DFT results

clean Ru(0001), reaction Ru(EtCp)(NC4H4) → Ru(EtCp)* + NC4H4* (Ru(EtCp)(NC4H4) = (ethylcyclopentadienyl)(pyrrolyl)ruthenium) at a full inhibitor layer of acetylacetone (enol) (bound by Hacac → C5H7O2* + ½ H2; 2.5 per nm²), supercell area 1.57 nm², p_gas = 10 Pa; transition-state theory on r2SCAN+rVV10 (remark: not checked against measurements; an unconfirmed saddle; the inhibitors move aside, over an unknown barrier; the product can fall back, so it assumes a further step that takes 1 s; the top may be a constrained point on the way into the layer; with estimated vibrations); log10(net TOF / s⁻¹) at 150 °C, without competing reactions: -23.6; log10(net TOF / s⁻¹) at 250 °C, without competing reactions: -21.7; log10(net TOF / s⁻¹) at 350 °C, without competing reactions: -20.3
isolated neutral Ge–Ba diatomic system, lowest electronic state found, relative to the separated-atom limit; scalar-relativistic MP2 (remark: not checked against measurements); energy relative to the separated atoms at R = 0.9 Å: 318.9 eV; energy relative to the separated atoms at R = 1 Å: 205.3 eV; energy relative to the separated atoms at R = 1.1 Å: 136.8 eV; energy relative to the separated atoms at R = 1.2 Å: 92.84 eV; energy relative to the separated atoms at R = 1.3 Å: 63.29 eV; energy relative to the separated atoms at R = 1.4 Å: 43.02 eV
amorphous In-Ga-Zn oxide (In:Ga:Zn = 2:2:1), O atom (bonded to 2 In and 1 Ga at 1.95 to 2.13 Å), defect-free, quenched sample 8; r²SCAN (remark: such values missed their lab check; a learned potential made the glass); ¹⁷O QCC (C_Q): 3.09 MHz; EFG tensor asymmetry: 0.65
3-atom Ta nucleus on a substrate-free MoS2 monolayer with one S vacancy for every 16 top S sites, energetically best mounded or standing shape; r2SCAN+rVV10; shortest Ta-Ta internuclear distance in the cluster: 2.32 Å; minimum distance to surface S atoms: 2.39 Å; cluster net charge from Bader analysis: 1.51 e; cluster net spin magnetic moment from Hirshfeld analysis: 0.9 μB; cluster adhesion energy referenced to the unrelaxed gas-phase cluster in its supported shape (positive means bound): 7.77 eV
C interstitial at the (111) twin boundary in MnP-type NiSi, Γ = 1/1.14 atoms/nm²; r²SCAN (remark: not checked against measurements; the cut leaves faces that lie above the crystal's plain ones); Rice-Wang change in cleavage work per impurity atom (negative when embrittling), impurity left in place on cleavage: 0.71 eV; change in work of separation per unit area (solute left in its as-cleaved position): 0.10 J/m2; segregation energy to the free surface from an interstitial site in bulk NiSi, solute left where cleavage leaves it (negative if bound): -0.98 eV
wurtzite ZnO (space group P63mc), Pt on Zn's site, in the growth that favours it most, with chemical potentials relative to the elements of 0 eV for Pt and -2.18 eV for Zn; r2SCAN with HSE06 band edges (remark: the defect may not keep this charge in a larger cell; not checked against measurements); E_f(q = -2, EF = E_VBM): 8.37 eV
gas-phase reaction Zr(SiCl3)Cl3 → ZrCl3 + SiCl3; ωB97M(2)//PBE0-D3(BJ) (remark: not checked against measurements); bond dissociation enthalpy (BDE) at 298 K: 237.5 kJ mol⁻¹
a-Ga-Zn-O (cation ratio Ga:Zn = 5:1), O atom (bonded to 3 Ga; 2.34 Å from the defect) at interstitial H (charge -1; as a hydroxyl; nearest metals Ga at 2.3 Å, Ga at 2.4 Å, Ga at 2.4 Å, Ga at 2.9 Å and Ga at 3.0 Å); r²SCAN (remark: not checked against measurements; a learned potential made the glass; metals trap two of the electrons, and in HSE06 such forms are almost never as stable as charge +1; without the cell's charged background, about 0.2 eV higher per unit of positive charge; with the core hole its sign may differ); O 1s binding energy shift in the initial-state approximation, relative to the O mean in the pristine film: -0.14 eV; defect-induced initial-state shift in the O 1s binding energy of the same atom: -0.11 eV
[Co(SO4)(H2O)5]+ in water, octahedral, singlet, ligand bound by 1 sulfuryl O; ligand, in any protonation state: sulfate; ωB97M-V/SMD//B3LYP-D4 with no outer waters; HOMO eigenvalue: -10.501 eV; lowest unoccupied molecular orbital (LUMO) energy (state may be diffuse): -1.070 eV; ΔG_solv (implicit solvent): -555.7 kJ mol⁻¹; total dipole moment (COM origin): 27.26 D
hydroxylated (-111) surface of monoclinic HfO2 with 2.3 terminal and 2.3 bridging OH groups per nm², Cl atom (bonded to Si, and to Hf of the surface; Cl-Si 2.32 Å, Cl-surface Hf 2.68 Å) of intact adsorbed Si(nPr)Cl3, adsorbed at an areal density of 0.76/nm²; PBEsol ΔSCF on r2SCAN+rVV10 geometries (remark: not checked against measurements; at best metastable, as a reacted form is lower); core-level Cl 2p3/2 binding-energy shift (relative to Cl bonded to Si in gaseous Si(nPr)Cl3): -2.21 eV
a-Ga-Zn-O (cation ratio Ga:Zn = 1:5), Zn atom (neighbours O at 1.98, 2.02, 2.07 and 2.11 Å; H at 1.78 Å; nearest metal Zn at 2.94 Å; 1.78 Å from the defect) at interstitial H (charge 0; as H on metal; nearest metals Zn at 1.7 Å, Zn at 1.8 Å, Zn at 3.1 Å, Zn at 3.3 Å and Ga at 3.3 Å); LAK on r2SCAN geometries (remark: a learned potential made the glass; the structure isn't a minimum in HSE06; this form is never the stable one in HSE06); Ns↑ − Ns↓ in the atom's PAW sphere: -0.009 electrons; p contribution to the atom's net spin in its projector augmented-wave (PAW) sphere: -0.007 electrons; d-orbital spin population in the atom's PAW sphere: 0.062 electrons
gas-phase dissociative electron attachment e⁻ + HfCl2(NMe2) → HfCl2 + NMe2⁻; PBE0-D3(BJ)//ωB97X-D3(BJ) (remark: not checked against measurements); thermodynamic energy threshold E_thr at 0 K: 3.70 eV